Simulation summary

compound	space group	system	method	remark	result
Ga₇P₃As₂Sb₂	P1, no. 1	neutral Ga vacancy (site 1 of 7), 28-site supercell, all Δμ = 0 relative to the elemental phases	SevenNet-l3i5 (machine-learned potential)	-	defect formation enthalpy ΔHf 1.66 eV
Li₃SrNb₄O₁₂	Im3̄, no. 204	substitutional N on the O site, 1 of 24 replaced	r2SCAN+D3(BJ)-ATM	-	energy of substitution 3.25 eV
MgIrZn₂(100)	I4/mmm, no. 139	d_slab = 5.7 Å	HISS+SOC	doubtful: it includes the strain energy of another functional's geometry	γ_surf 1.63 J m⁻²
PtPdNi2	R-3m	(11-20) surface, 4.0 Å film	DFT-PBEsol	-	average nearest-neighbor distance ⟨dNN⟩ 2.467 angstrom; film thickness measured between the outermost atomic centers 2.646 angstrom; minimum atomic pair distance r_min 2.291 angstrom
BaMgSi(010)	Pnma, no. 62	d_slab = 4.8 Å	DFT-PBEsol	doubtful	work function 1.86 eV
Ga₃Bi(0001)	P6₃/mmc, no. 194	d_slab = 9.2 Å	DFT-PBEsol	-	γ_surf 0.50 J m⁻²
calcium titanate-type magnesium aluminate	-	substitutional Mo on the Mg site, 1 of 6 replaced	M06-SX	-	computed ε(lowest unoccupied) − ε(highest occupied) 3.298 eV; net μ_spin per cell 4 μB; maximum local spin moment 3.267 μB
Cd2Zn6S5Se3	P3m1	-	DD-RSH-CAM	-	computed maximum gap around the Fermi energy 2.312 eV; computed ε(lowest unoccupied) − ε(highest occupied) 2.312 eV
D019 Fe3Ge	P63/mmc	Co substituting for Fe, 1 in 18	DFT-PBEsol	-	DOS within ~0.4 eV of EF 0.891 states/eV per atom; DOS spin polarization near EF -26.18 %; net μ_spin per cell 36.06 μB; maximum local spin moment 2.151 μB
TiMn2Sb	Fm-3m	Bi substituting for Sb, 1 in 8	PBEsol+DMFT	-	long-time d-shell moment in the paramagnet (maximum over sites) 0.514 μB; highest instantaneous on-site magnetic moment of the d electrons 1.969 μB
CsUAuSe3	Cmcm	(110) surface, 4.0 Å film	DFT (LDA)	doubtful: it includes the strain energy of another functional's geometry	γ_surf 0.68 J m⁻²
CoAgCu₅(112̄0)	R3m, no. 160	d_slab = 5.2 Å	DFT-PBEsol	-	maximum local spin moment 1.857 μB